{"compound": "InGa₆P₇", "space_group": "P1, No. 1", "system": "germanium-for-phosphorus substitution (site 4 of 4), 1 in 21", "method": "r2SCAN", "lattice constant a [Å]": 5.527, "lattice constant b [Å]": 6.772, "lattice constant c [Å]": 8.724, "mean distance from the doped site to its 4 nearest neighbours [Å]": 2.410, "change in volume per atom [%]": 0.626}